{"formula": "LaBiAl₂O₆", "sg": "P3̄m1, trigonal", "case": "lattice parameters set to LaYAl₂O₆ values", "xc": "DFT (r2SCAN)", "mean distance to the nearest neighbour [Å]": 1.932, "mean distance from the Bi site to its 6 nearest neighbours [Å]": 2.330}
{"formula": "Cd3Zn3C2Te2", "sg": "Cmm2", "case": "+3.6% biaxial strain in the (001) plane, other dimensions held", "xc": "DFT (PBE)", "mean distance to the nearest neighbour [Å]": 2.377, "shortest distance from Te to its first shell of neighbours [Å]": 2.918, "longest distance from Te to its first shell of neighbours [Å]": 2.965}
{"formula": "WReSe4", "case": "sheet", "xc": "DFT-LDA", "mean distance to the nearest neighbour [Å]": 2.488, "height between the outermost atoms [Å]": 3.581, "lattice constant a [Å]": 3.169, "lattice constant b [Å]": 5.633, "mean distance from the Re site to its 6 nearest neighbours [Å]": 2.494}
{"formula": "SrHfSb2Se2", "sg": "P4mm", "case": "on the lattice of SrHfSb2Te2", "xc": "DFT (PBE)", "mean distance to the nearest neighbour [Å]": 2.939, "mean distance from the Se site to its first shell of neighbours [Å]": 3.420}
{"formula": "Pb₂CdAs₂", "sg": "Cmc2₁, orthorhombic", "case": "shear strain of +1.5% between the [100] and [001] directions", "xc": "DFT (PBE)", "mean distance to the nearest neighbour [Å]": 2.851, "shortest distance from Pb to its first shell of neighbours [Å]": 2.982, "longest distance from Pb to its first shell of neighbours [Å]": 3.221}
{"formula": "InGaAl₂O₆", "sg": "R3, rhombohedral", "case": "+1.5% biaxial (0001) strain at constant perpendicular cell length", "xc": "DFT (PBEsol)", "mean distance to the nearest neighbour [Å]": 1.936, "shortest distance from O to its first shell of neighbours [Å]": 1.888, "longest distance from O to its first shell of neighbours [Å]": 2.157}
{"formula": "PdS₂", "sg": "Pa3̄, cubic", "case": "lattice parameters set to PdSe₂ values", "xc": "DFT (PBE)", "mean distance to the nearest neighbour [Å]": 2.261, "mean distance from the S site to its 4 nearest neighbours [Å]": 2.520}
{"formula": "Ti2CN", "sg": "R-3m", "case": "+4.5% shear strain between [0001] and [11-20]", "xc": "DFT (r2SCAN)", "mean distance to the nearest neighbour [Å]": 2.098, "shortest distance from C to its first shell of neighbours [Å]": 2.105, "longest distance from C to its first shell of neighbours [Å]": 2.158}
{"formula": "Ga₃TeSe₂", "sg": "Cm, monoclinic", "case": "-3.6% biaxial (001) strain at constant perpendicular cell length", "xc": "PBE+D3(BJ)", "mean distance to the nearest neighbour [Å]": 2.462, "shortest distance from Ga to its first shell of neighbours [Å]": 2.405, "longest distance from Ga to its first shell of neighbours [Å]": 2.648}
{"formula": "Cd5Ga3", "sg": "Pmmm", "case": "on the lattice of In5Ga3", "xc": "DFT (PBEsol)", "mean distance to the nearest neighbour [Å]": 3.115, "mean distance from the Cd site to its 12 nearest neighbours [Å]": 3.197}
{"formula": "AgAu₃S₂", "sg": "C2/m, monoclinic", "case": "lattice parameters set to KAu₃S₂ values", "xc": "DFT (PBE)", "mean distance to the nearest neighbour [Å]": 2.432, "mean distance from the Ag site to its 9 nearest neighbours [Å]": 3.095}
{"formula": "CoSb₂S₄", "case": "two-dimensional (2D) nanosheet", "xc": "DFT (PBE)", "mean distance to the nearest neighbour [Å]": 2.542, "height between the outermost atoms [Å]": 9.012, "lattice constant a [Å]": 3.741, "mean distance from the S site to its 3 nearest neighbours [Å]": 2.526}
{"formula": "Hf₆ZrN₇", "sg": "C2/m, monoclinic", "case": "+2.4% biaxial (001) strain at constant perpendicular cell length", "xc": "DFT (r2SCAN)", "mean distance to the nearest neighbour [Å]": 2.260, "shortest distance from Hf to its first shell of neighbours [Å]": 2.231, "longest distance from Hf to its first shell of neighbours [Å]": 2.322}
{"formula": "Ge₂SnSe₂Te", "sg": "Imm2, orthorhombic", "case": "shear strain of +4.5% between the [001] and [100] directions", "xc": "DFT (PBEsol)", "mean distance to the nearest neighbour [Å]": 2.742, "shortest distance from Te to its first shell of neighbours [Å]": 2.779, "longest distance from Te to its first shell of neighbours [Å]": 3.347}
{"formula": "MoC", "sg": "Cmcm", "case": "on the lattice of MoB", "xc": "DFT (r2SCAN)", "mean distance to the nearest neighbour [Å]": 2.023, "mean distance from the C site to its 2 nearest neighbours [Å]": 2.114}
{"formula": "CdSiN₂", "sg": "P6̄m2, hexagonal", "case": "lattice parameters set to ZnSiN₂ values", "xc": "PBE+D3(BJ)", "mean distance to the nearest neighbour [Å]": 1.810, "mean distance from the Cd site to its 3 nearest neighbours [Å]": 1.810}